First-principles data

PBEsol on HSE06 geometries run on cubic yttria (No. 206), N_O-N_O pair, charge +1, spin 1/2, about C2 symmetry, nucleus: Y with 5 O at 2.23 to 2.30 Å and 1 N at 2.46 Å, 2.46 Å from the atom with the most spin, mean of 4 alike (remark: the isotropic part lacks core polarization) finished: A_iso(⁸⁹Y) = -23.3 MHz, anisotropic ⁸⁹Y hyperfine parameter b (A∥ = a + 2b) = -2.66 MHz